Calculated properties

Q: What does PBEsol+U give for cubic MnVRb2F6 (Fm-3m)?
A: The electron effective mass m* is 0.48 m0.

Task: estimate the SOGGA result for EuCa2Zn2 (Cmmm).
Answer: formation enthalpy -0.12 eV/atom

Q: What does DFT (PBEsol) give for monoclinic SrAl2O4 (strontium aluminate) (P21/m)?
A: The polycrystalline shear modulus in the Voigt-Reuss-Hill approximation is 84.01 GPa, the isotropic Young's modulus in the Voigt–Reuss–Hill (VRH) scheme is 212.7 GPa, the highest zone-center phonon frequency of the computed cell is 686.6 cm-1, the Hill-averaged Poisson ratio is 0.266, the speed of sound (longitudinal, polycrystalline) is 7.734 km/s and the polycrystalline shear wave velocity is 4.366 km/s.

Task: estimate the DFT (PBEsol) result for TiTaW2 (F-43m).
Answer: lowest optical-branch frequency at the BZ center (negative for an imaginary mode) 146.3 cm-1, λ_ep 0.552 and electron mean free path at 300 K 5.225 nm

Q: What does PET-MAD-S 1.6 (machine-learned potential) give for orthorhombic Al2PAsO8 (Cmmm) (+2.4% shear deformation between [001] and [100]) (remark: without LO-TO splitting)?
A: The highest optical phonon frequency at Γ is 886 cm-1.

Q: What does HSE06 hybrid DFT give for YIrGa5 (P4/mmm) (remark: without LO-TO splitting)?
A: The highest optical phonon frequency at Γ is 242 cm-1.

Task: estimate the HSE06 hybrid DFT result for tetragonal Al2ZnCuY (I4mm) (remark: without LO-TO splitting).
Answer: highest optical phonon frequency at Γ 305 cm-1

Q: What does DFT (PBEsol) give for SrMgZnGa2 (I-4m2) (at 4 GPa)?
A: The calculated E_gap is 0.00 eV.

Task: estimate the DFT-LDA result for monoclinic Al2Ga2B2Sb3P3 (C2) (remark: doubtful: it includes the strain energy of another functional's geometry).
Answer: formation enthalpy 0.00 eV/atom

Q: What does HSE06 hybrid DFT give for orthorhombic Ga2AlZn3Y3La3 (Imm2)?
A: The calculated E_gap is 0.00 eV.

Task: estimate the HSE06 hybrid DFT result for Zr6WPt (I4/mmm) (at 3 GPa).
Answer: near-Fermi-level density of states (DOS, window half-width ≈ 0.2 eV) 0.751 states/eV per atom

Task: estimate the MACE-MPA-0 (machine-learned potential) result for tetragonal AuZr2Sc2 (I4/mmm) (remark: without LO-TO splitting).
Answer: highest optical phonon frequency at Γ 167 cm-1